Calculated properties

When Zr4GaC2P (No. 187) is calculated with DFT (PBEsol), the lowest zone-center optical phonon frequency (negative if imaginary) is 89.98 cm⁻¹.
When SrCaAu2Ga2 (No. 164) (+1.5% uniaxial strain along [1-100]) is calculated with DFT (r2SCAN), the lowest zone-center optical phonon frequency (negative if imaginary) is 57.34 cm⁻¹.
We ran WC on YAuIn (No. 189) and found that its calculated band gap is 0.00 eV.
We ran DFT (r2SCAN) on TaMoCN (No. 31) (on the lattice of TaNbCN) and found that its N(E) within ~0.2 eV of EF is 0.408 states/eV per atom.
When AlTi5 (No. 187) (at 10 GPa) is calculated with hybrid DFT (HSE06), the calculated band gap is 0.00 eV.
When SnGeSi6 (No. 25) (+4.5% shear strain between [010] and [001]) is calculated with DFT (PBEsol) (remark: without LO-TO splitting), the maximum zone-center phonon frequency (no LO-TO splitting) is 482 cm⁻¹.
We ran PET-OMAD-S (machine-learned potential) on Ti6PtPd (No. 200) and found that its formation energy per atom is -0.53 eV/atom.
We ran DFT (r2SCAN) on Sn3Si2Ge (No. 44) (-0.5% biaxial strain in the (001) plane) and found that its average volume per atom is 27.4 Å3/atom.
We ran r²SCAN+rVV10 on thallium tin trichloride (TlSnCl3) (No. 148) (remark: without LO-TO splitting) and found that its maximum zone-center phonon frequency (no LO-TO splitting) is 256 cm⁻¹.
When SrMg3Ge2 (No. 224) is calculated with DFT (PBEsol), the average volume per atom is 25.9 Å3/atom.
We ran PET-MAD-S 1.6 (machine-learned potential) on CsRbGeBr2Cl2 (No. 107) and found that its formation energy per atom is -1.61 eV/atom.
We ran AM05 on Ta4Mo5 (No. 164) and found that its formation energy per atom is -0.19 eV/atom.
We ran DD-r²SCANH on Ba2InPO6 (No. 225) (+2.25% biaxial strain in the (001) plane, other dimensions held) and found that its calculated minimum vertical band gap is 2.606 eV.
When Na2LaBiTe2S2 (No. 10) is calculated with WC (remark: doubtful), the harmonic mean of the directional hole effective masses is 0.508 m₀.
When TaWMo2As4 (No. 38) is calculated with optPBE-vdW (remark: doubtful: it includes the strain energy of another functional's geometry), the formation energy per atom is -0.14 eV/atom.
We ran SCAN+rVV10 on cadmium telluride (CdTe) (+4.5% uniaxial strain along [110]) and found that its E(ε) − E(0) is 6.719 meV atom⁻¹ and its tension-positive uniaxial stress is 1.703 GPa.
When AlVO4 (Cmcm) is calculated with PBEsol+DMFT, the calculated band gap is 3.76 eV.
We ran DFT (r2SCAN) on Ba3SrHf2Se6S2 (No. 5) and found that its formation energy per atom is -2.03 eV/atom.
We ran DFT (PBEsol) on TiNbAu (No. 129) (+0.8% uniaxial strain along [100]) (remark: without LO-TO splitting) and found that its maximum zone-center phonon frequency (no LO-TO splitting) is 247 cm⁻¹.
We ran vdW-DF2 on Ag2HfBr6 (No. 162) and found that its formation energy per atom is -1.22 eV/atom.
When ZrTaNb (No. 107) is calculated with hybrid DFT (HSE06), the N(E) within ~0.2 eV of EF is 0.957 states/eV per atom, the ⟨vF⟩ is 4.469 10⁵ m/s, the VRH shear modulus G is 46.33 GPa, the Hill-averaged Young's modulus is 124.8 GPa, the elastic stiffness c11 is 203.9 GPa and the elastic stiffness c12 is 78.19 GPa.
We ran hybrid DFT (HSE06) on Ca2ZnPtN (P4/mmm) (remark: without LO-TO splitting) and found that its maximum zone-center phonon frequency (no LO-TO splitting) is 618 cm⁻¹.
We ran SevenNet-0 (machine-learned potential) on Ba2HgSOBr2 (Cm) and found that its bulk modulus K is 23 GPa.
We ran MACE-MPA-0 (machine-learned potential) on Hf2GaN (No. 194) and found that its average volume per atom is 15.5 Å3/atom.
When Sc3Au2Sn3 (No. 189) is calculated with AM05, the average volume per atom is 20.7 Å3/atom.
When SnGeSe4 (C2/m) is calculated with rVV10 (remark: doubtful: it relaxed to a cell whose proportions differ from the given one's by over 8%), the average volume per atom is 25.2 Å3/atom.
When RbAlPH (No. 186) (-1.5% biaxial strain in the (0001) plane) is calculated with hybrid DFT (HSE06) (remark: without LO-TO splitting), the maximum zone-center phonon frequency (no LO-TO splitting) is 1706 cm⁻¹.
When Zr2In (P63/mmc) is calculated with DFT (r2SCAN), the N(E) within ~0.2 eV of EF is 1.002 states/eV per atom, the direction-averaged ωp is 3.853 eV, the free-carrier plasma energy in the ab plane is 2.955 eV, the ħω_p,c is 5.202 eV, the directionally averaged resistivity–mean free path product is 12.11 10⁻¹⁶ Ω m² and the (ρλ)_ab is 18.98 10⁻¹⁶ Ω m².
When Mg4SSe2Te (R3m) is calculated with hybrid DFT (HSE06), the average volume per atom is 27.1 Å3/atom.
We ran DFT (PBEsol) on Ba2AuCu (R3m) and found that its formation energy per atom is -0.35 eV/atom.
When K2HfTeO6 (No. 225) is calculated with B3PW91, the calculated minimum vertical band gap is 4.543 eV.
When TaNbTiSi6 (No. 3) is calculated with DFT (r2SCAN), the average volume per atom is 14.3 Å3/atom.